Computed values

crystal	symmetry	system	theory	remark	formation energy [eV]
Ca₂Au₃Zn₆	P31m	neutral native Au interstitial (Auᵢ), relative to the pure elements, supercell of 33 atoms	PET-OMAD-S (machine-learned potential)	-	-0.06
MgPb3Sn2Te6	P-1	neutral Te vacancy (next to 2 Mg, 3 Pb and 1 Sn), 36-atom cell, from the pure elements	GGA-PBEsol	-	2.11
TaNbC2	P-1	neutral C vacancy (site 3 of 5), 32-atom cell, from the pure elements	PET-OMat-S (machine-learned potential)	-	0.24
Ni₆Zn₂Ge	P6̄2m	neutral Ge antisite on the Ni site (Ge_Ni) (12-fold site), relative to the pure elements, supercell of 27 atoms	r2SCAN+rVV10	doubtful: it includes the strain energy of another functional's geometry	0.26
Hg2Zn2S3Se	Cm	neutral S interstitial, 32-atom cell, from the pure elements	r2SCAN+SOC	doubtful: it includes the strain energy of another functional's geometry	1.56
Ga6AlAs6Sb	R3m	neutral Ga vacancy (site 6 of 6), 42-atom cell, from the pure elements	OFR2	doubtful: it includes the strain energy of another functional's geometry	2.44
BaPtAl6	P4/mmm	neutral Ba vacancy, 32-atom cell, from the pure elements	r²SCAN	-	3.15
Ca₂Mg₂CuP₃	P6₃/mmc	neutral Ca antisite on the Mg site (Ca_Mg), relative to the pure elements, supercell of 48 atoms	PET-OMAD-S (machine-learned potential)	-	0.12
TiMo₃Ge₇Si	Pm	neutral Ti antisite on the Mo site (Ti_Mo) (site 3 of 3), relative to the pure elements, supercell of 24 atoms	r2SCAN+SOC	-	-0.25
InGa₃N₂As₂	Pm	neutral As-site vacancy (V_As) (next to 4 Ga), relative to the pure elements, supercell of 32 atoms	DFT-LDA	doubtful: it includes the strain energy of another functional's geometry	1.14
HfTiP	P31m	neutral P-site vacancy (V_P) (next to 6 Hf and 3 Ti), relative to the pure elements, supercell of 27 atoms	GGA-PBEsol	-	4.75
CaMg₄Rh	Pmma	neutral Ca antisite on the Rh site (Ca_Rh), relative to the pure elements, supercell of 48 atoms	SevenNet-0 (machine-learned potential)	-	2.64
K₂NaInBr₄	P2/m	neutral K-site vacancy (V_K) (site 2 of 2), relative to the pure elements, supercell of 32 atoms	r²SCAN	-	3.62
Ca₂PdZn₃Al₄	P4̄m2	neutral Ca-site vacancy (V_Ca), relative to the pure elements, supercell of 30 atoms	HSE	doubtful: it includes the strain energy of another functional's geometry	3.17
Sc₂Pd₂Ag	P4/mbm	neutral Sc-site vacancy (V_Sc), relative to the pure elements, supercell of 30 atoms	HSE	doubtful: it includes the strain energy of another functional's geometry	2.36
Zr₃V₂Ge₃	P6₃/mcm	neutral native Zr interstitial (Zrᵢ), relative to the pure elements, supercell of 32 atoms	r²SCAN	-	3.68
Ta2CrRu	Fm-3m	neutral Cr vacancy, 32-atom cell, from the pure elements	GGA-PBEsol	-	1.74
AcZn₂PN₄	I4̄2m	neutral He at an interstitial site (Heᵢ), relative to the pure elements, supercell of 32 atoms	LAK	doubtful: it includes the strain energy of another functional's geometry	2.05
Y₄Ir₇Ge₆	Im3̄m	neutral Ir-site vacancy (V_Ir) (4-fold site), relative to the pure elements, supercell of 34 atoms	GGA-PBEsol	-	1.61
Mg₂CdZnTe₄	R3m	neutral Te-site vacancy (V_Te) (next to 1 Cd and 3 Zn), relative to the pure elements, supercell of 32 atoms	GGA-PBEsol	-	2.71
LiBaOH	P4/nmm	neutral Ba-site vacancy (V_Ba), relative to the pure elements, supercell of 32 atoms	r²SCAN	-	7.38
La2Y2O	P4/mmm	neutral Y interstitial, 30-atom cell, from the pure elements	HSE	doubtful: it includes the strain energy of another functional's geometry	4.16
Nb₁₂Pd₃In	Pmmm	neutral Nb-site vacancy (V_Nb) (site 4 of 5), relative to the pure elements, supercell of 32 atoms	rev-vdW-DF2	doubtful: it includes the strain energy of another functional's geometry	2.39
LaYSbTe	R3m	neutral Te vacancy, 28-atom cell, from the pure elements	r2SCAN+rVV10	doubtful: it includes the strain energy of another functional's geometry	4.48